First-principles data

Mn2TiSe4 in Cm, (010) surface, 8.7 Å film / DFT (PBEsol) / workfunction: 4.8 eV
Co$_{3}$Ge$_{2}$Zn$_{2}$, film, in (0001) orientation,, about 13 Å thick (on the ordered crystal's own axes) / HSE06 hybrid DFT / workfunction: 3.9 eV